First-principles data

reaction H₂O* + Cl* → HCl* + OH* on Al-terminated Ni₂Al₃(10-11) by r²SCAN+rVV10//rev-vdW-DF2 (remark: the same calculation in rev-vdW-DF2 missed its lab check; a lower minimum lies just before the saddle) -> transition-state energy relative to the separately adsorbed reactants 0.87 eV
interstitial Ag atom in OSG (SiCOH) with two methyl groups per three Si atoms, mean of per-cell minimum-energy sites by DD-PBE0 on r²SCAN geometries (remark: not checked against measurements; the glass is a bond-switching model) -> (+/0) CTL above the VBM 6.23 eV, (0/-) CTL above the VBM 7.29 eV
the reaction SiBr3N(CH3)2* → SiBr2N(CH3)2* + Br* on Si-terminated ZrSi2(021) (axes c < a < b) by RPBE//rev-vdW-DF2 (remark: not checked against measurements) -> reaction energy with each species adsorbed separately -1.22 eV
gas-phase ion-pair formation e⁻ + MnCp(C2H4)(CO)2 → MnCp(CO)2⁻ + C2H4⁺ + e⁻ by ωB97M-V//ωB97X-D3(BJ) (remark: not checked against measurements; the double hybrid and the other functionals disagree) -> thermochemical threshold Eth(0 K) 10.16 eV
nickel monoaluminide (NiAl) (Pm-3m), zirconium diffusion by exchange with a vacancy, Zr_Ni + V_Ni start, lowest-energy pair with Zr on the Al site, rich limits from the elemental phases or spontaneous vacancy formation, competing phases ignored by PBEsol on r²SCAN geometries (remark: the same calculation in r2SCAN missed its lab check; an upper bound; diffusion in real samples may be far faster) -> activation energy for diffusion including vacancy formation in the nickel-rich limit 3.40 eV, activation energy for diffusion including vacancy formation in the aluminum-rich limit 2.28 eV
CH₃CH(CH₃)OH* → CH₃CH(CH₂)OH* + H* on Ru(0001) already carrying 5.9 × 10¹⁴ CH₃/cm², cell cross-section 1.02 nm^2 by rev-vdW-DF2 (remark: this method missed its lab check on clean surfaces' barriers; any barrier to entering the layer is left out) -> ETS relative to the gas-phase reactant 0.29 eV
N diffusion along the Σ13 (320)[001] symmetric tilt grain boundary in fcc Cu by RPBE (remark: the same calculation in r2SCAN missed its lab check) -> relative energy of substitutional N, referenced to the most stable N state there 0.39 eV, interstitial N energy relative to the most stable N site there 0.00 eV
zirconium monocarbide (ZrC) (Fm-3m), migration of the silicon interstitial by DFT (r2SCAN) -> Bader charge on Si at the saddle point 1.67 e, local magnetic moment on Si in the transition state 0 μB, relaxation volume at the saddle point 19.2 Å³, d_min(Si-C) at the TS 1.76 angstrom, d_min(Si-Zr) at the TS 2.25 angstrom
cadmium-doped wurtzite ZnO (25% of cation sites), (0001)-oriented film at 0% biaxial strain, single Zn₃₆Cd₁₂O₄₈ special quasirandom structure, lowest unconstrained polarization-switching path found for 48 formula units by HSE06 on r²SCAN+rVV10 geometries (remark: not checked against measurements) -> transition-state energy for polarization switching, relative to the initial polar state 50.8 meV per formula unit
transition state 2 of the Si(GeH₃)(OH)₂-GeH₃ + HF₂⁻ reaction in aqueous solution (Si–Ge scission, cluster model of SiGe), 2 further explicit waters, etchant at 1 mol/L, associative path; at this point: Si-Ge breaks by ωB97M-V/SMD//B3LYP-D4 -> Wiberg index of the scissile Si–Ge bond to the leaving group 0.27, q_IAO(central Si) 1.50 e, net atomic charge of the leaving Ge from IAO population analysis -0.33 e
individual Sb atom on the (0001) surface of Mg by r²SCAN+rVV10 -> dTS(ad–Mg), shortest, lowest-barrier hop 2.79 angstrom, zTS − z_top(clean) for the lowest-barrier hop 1.98 angstrom, abs(μ_spin) on the adatom (Hirshfeld, easiest-hop saddle) 0.00 μB
3C-carborundum (F-43m), molybdenum on the silicon site, overall spin moment 1 μB when the defect charge is +1, 2 μB when it is 0 by DFT (r2SCAN) (remark: such values missed their lab check) -> ΔE_rel at q = +1, initial geometry q = 0 0.30 eV, mean number of phonons emitted (Huang–Rhys factor) on relaxing in charge state +1 from the charge 0 geometry 3.5, effective phonon frequency ħΩ for charge state +1 in the +1/0 configuration coordinate diagram 77 meV, ΔE_rel at q = 0, initial geometry q = +1 0.30 eV, mean number of phonons emitted (Huang–Rhys factor) on relaxing in charge state 0 from the charge +1 geometry 3.5, effective phonon frequency ħΩ for charge state 0 in the +1/0 configuration coordinate diagram 76 meV
aminated monoclinic HfO₂(001) covered with bridging NH₂ (3.8 per nm²) and bridging OH (3.8 per nm²), band of the bend of OH bonded to two Hf (the 3rd highest in wavenumber of 3 such; 2 modes per cell) at the reacting site after the step N-H* + MoO2Cl2 → N-MoO2Cl* + HCl, supercell cross-section 1.1 nm² by r²SCAN+rVV10 (remark: not checked against measurements; the product may have lower forms) -> infrared intensity I⊥ (per cell, field perpendicular to the surface plane) 30 km/mol
BP (F-43m) with 3.12% of the B atoms replaced by Ge (1.3×10²¹ cm⁻³), periodic charge-neutral doping, pristine r2SCAN lattice constants, SOC not included by HSE06 on r²SCAN geometries (remark: this method missed its lab check) -> optical effective mass m*_opt from rigidly filling the undoped host's conduction band with as many electrons 0.410 m0, unscreened free-carrier plasma energy from rigid filling of the undoped host's conduction bands to the same electron concentration 2.12 eV
hydroxylated bixbyite In2O3(111), with 3.4 bridging OH per nm², surface O atom (bonded to H and In, and to Hf of the adsorbate; 0.5 Å above the adsorbate-free surface's top heavy atom) beside reacted Hf(NMe2)4 (turned into C8H25HfN4 (with H from the slab, on In and O)), coverage 0.56 per nm² by r²SCAN ΔSCF on r²SCAN+rVV10 geometries (remark: its lab check passed, but had no case like this; other products may be lower) -> O 1s BE (vs. E_vac of the adsorbate-free surface, one-point calibration to experiment) 535.63 eV, oxygen 1s core-electron binding energy shift (ΔCEBE) from the same level in the substrate 1.76 eV, initial-state contribution to the O 1s core-level shift relative to the substrate peak 0.63 eV, relaxation contribution to the O 1s chemical shift with respect to the substrate peak 1.13 eV
reaction CO* → C* + O* on Si-terminated NiSi2(111) precovered with 7.8 CO per nm², cell cross-section 1.15 nm^2 by harmonic transition-state theory on optB88-vdW//rev-vdW-DF2 (remark: the same calculation in rev-vdW-DF2 missed its lab check on clean surfaces' barriers; the layer has a lower arrangement that the search missed; the surface itself rearranges; the layer is metastable) -> decadic logarithm of the reactive sticking coefficient at 300 °C in the absence of blocking by the layer -10.9
the reaction CHOH* → HCO* + H* on Hf/N-terminated HfN(100) by harmonic transition-state theory on optB88-vdW//rev-vdW-DF2 (remark: the same calculation in rev-vdW-DF2 missed its lab check on barriers) -> 200 °C forward rate constant, log10(k/s⁻¹) 6.6, 300 °C forward rate constant, log10(k/s⁻¹) 7.6, 400 °C forward rate constant, log10(k/s⁻¹) 8.3, lg(k_rev/s⁻¹) at 300 °C, site-normalised, unit coverages -6.1
gaseous Hacac, name: acetylacetone (enol) by binary-encounter-Bethe (BEB) theory on G0W0 levels//ωB97X-D3(BJ) (remark: not checked against measurements) -> kiz (Maxwellian, Te = 2 eV) 3.1e-16 m³/s, kiz (Maxwellian, Te = 3 eV) 2.5e-15 m³/s, kiz (Maxwellian, Te = 5 eV) 1.7e-14 m³/s, kiz (Maxwellian, Te = 10 eV) 9.7e-14 m³/s
h-boron nitride (P6₃/mmc), complex of a nitrogen antisite on the boron site and magnesium on the boron site, at the measured lattice, charge 0, spin 1/2, about C1 symmetry, nucleus: N with 3 N at 1.31 to 1.41 Å, part of the defect and with the most spin by PBEsol on HSE06 geometries -> isotropic hyperfine parameter A_iso of ¹⁴N 27.4 MHz, nitrogen-14 anisotropic hyperfine parameter (A∥ − a)/2 24.8 MHz, ¹⁴N nuclear quadrupole coupling constant -5.64 MHz, site spin magnetisation (Voronoi-cell integration) 0.367 electrons
gas-phase protolysis TaH3Cp2 + HBr → TaH3CpBr + CpH by ωB97X-D3(BJ) -> ΔS of reaction at 1 bar and 298 K 55.1 J/(mol K), change in zero-point energy on reaction 4.0 kJ/mol
tetragonal germanium oxide, complex of an oxygen vacancy and fluorine on the oxygen site, charge 0, spin 1/2, about C2v symmetry, nucleus: O with 3 Ge at 1.84 to 1.99 Å, 1.99 Å from the atom with the most spin, mean of 4 alike by hybrid DFT (HSE06) -> isotropic ¹⁷O hyperfine constant A_iso -70.0 MHz, uniaxial hyperfine constant b of the oxygen-17 nucleus (A∥ = a + 2b) -7.38 MHz, ¹⁷O NQCC 7.50 MHz, electric field gradient asymmetry parameter 0.16, site spin magnetisation (Voronoi-cell integration) 0.048 electrons, s contribution to the site's PAW-sphere spin magnetisation 0.008 electrons
short-circuited TiN(111)/Al₀.₆₇Sc₀.₃₃N(0001)/TiN(111) capacitor with a wurtzite film and Ti-terminated electrodes, 8 cation planes thick, ordered alloy with zigzag chains of the rarer cation, rock-salt TiN strained to fit the film, single domain, with 1/3 O added for each outermost cation at its top interface, polarized away from the top interface by r²SCAN+rVV10 (remark: not checked against measurements; the electrode is strained by up to 5.6%; an interface reacted; includes any change in the interface's reconstruction) -> energy of the oxidized interface relative to the stoichiometric one (uncorrected, referenced to O₂ at 0 K) -4.42 eV per O added
HF on Al/Ru-terminated RuAl(110) by detailed balance with unit sticking on optB88-vdW//rev-vdW-DF2 (remark: the same calculation in rev-vdW-DF2 missed its lab check on binding energies) -> log10 of the thermal desorption rate constant k_des in s⁻¹ at 200 °C 11.2, log10 of the thermal desorption rate constant k_des in s⁻¹ at 300 °C 11.6, log10 of the thermal desorption rate constant k_des in s⁻¹ at 400 °C 11.9
La₂Si₂O₇ with an amorphous structure, reaction Si-O + CH3OH → Si-OCH3 + H-O of one molecule with one Si-O bond, at the bond with the lowest TS energy found by rev-vdW-DF2 on r²SCAN+rVV10 geometries (remark: barely checked against measurements; a learned potential made the glass; probably about 0.2 eV too low, to judge by coupled cluster on molecules; the search is unsure in glasses with a metal; the molecule may have easier ways to react; includes the molecule's move from another atom, where it may react more easily) -> activation energy relative to the molecule's lowest-energy state next to the bond 0.96 eV
ScAl (Pm-3m), iron diffusion by exchange with a vacancy, substitutional on the Sc site, paired with a Sc vacancy, chemical potentials limited by the elemental phases or spontaneous vacancy formation, competing compounds neglected by optB86b-vdW on r²SCAN geometries (remark: the same calculation in r2SCAN missed its lab check; may not be converged with the cell's size; diffusion in real samples may be far faster) -> activation energy for diffusion including vacancy formation in the scandium-rich limit 2.39 eV, activation energy for diffusion including vacancy formation in the aluminum-rich limit 1.43 eV
Ir(CO)3 adsorbed on Ir(111) precovered with 6.2 CH3C per nm², 1.61 nm² cell by RPBE//rev-vdW-DF2 (remark: the same calculation in rev-vdW-DF2 missed its lab check on clean surfaces; the clean surface's cell may differ in width) -> change in adsorbate binding energy from the clean surface (positive = weakened, negative = strengthened) 1.85 eV
NbSi2 (P6222), dissolved Zr, rich limits set by the pure elements or spontaneous vacancies, ignoring other compounds by PBEsol on r²SCAN geometries (remark: the same calculation in r2SCAN missed its lab check; this route is in doubt) -> activation energy for Nb-vacancy-mediated diffusion at equilibrium under Nb-rich conditions, referenced to the most stable site 8.64 eV, Q (V_Nb mechanism, equilibrium, Si-rich, from the most stable site) 6.66 eV
Re cluster (n = 5) deposited on α-cristobalite SiO₂(101) with 4.9 Q³ (single) silanols per nm², most stable structure located, not reacted with the substrate by r²SCAN+rVV10 (remark: this method missed its lab check; may include a change of the surface itself; rests on an intact structure that is metastable against reacting with the surface) -> per-atom dissociation energy of the supported cluster into isolated adatoms 3.45 eV, E_detach (one atom to an isolated adatom) 4.66 eV, energy per atom relative to the bulk metal 4.08 eV, Eb/n relative to isolated gas-phase atoms (positive = bound) 3.88 eV, fragmentation energy, N → 3 + 2 atoms, both fragments adsorbed 6.21 eV
Mn_3 on H-terminated Si(100)-(2×1), one H per dimer atom, lowest energy found, reactions with the surface allowed by DFT-PBEsol (remark: the same calculation in r2SCAN+rVV10 missed its lab check; an atom lies within the surface; includes the cost of raising sunken adatoms to the surface; it reacts with the surface, and a lower structure may well be missing) -> per-atom dissociation energy of the supported cluster into isolated adatoms 0.15 eV
gas-phase dissociation Co(CO)2(NO)(py)⁻ (in loosely held pieces) → Co(CO)2(py)⁻ + NO, py: pyridine by ωB97M-V//ωB97X-D3(BJ) (remark: not checked against measurements; spin-contaminated; a ground state's spin is unsure) -> E_diss at 0 K 2.00 eV
clean β-Si₃N₄(0001) surface, intact adsorbed GeH4, surface coverage 0.67 nm⁻² by r²SCAN on r²SCAN+rVV10 geometries (remark: the surface is metastable, as it has a lower form; at best metastable, as a reacted form is lower) -> vacuum-level shift upon adsorption (vs. the adsorbate-free surface) -0.51 eV
substrate-free ultrathin film of anatase-type TiO₂ (parent space group I41/amd, (101) orientation, 6 cation layers), 2×1, no adsorbates, 2 La_Ti + 1 V_O / 39 Å², dopants mid-film by one-shot HSE06 on r²SCAN+rVV10 orbitals and geometries (remark: not checked against measurements; one-shot gaps come out too wide in this compound; the k-mesh can miss a band edge) -> E_vac − E_CBM at the surface with the higher vacuum level 4.51 eV, electron affinity (EA) on the lower-vacuum-level side 3.87 eV, calculated energy band gap (counting any surface states) 3.99 eV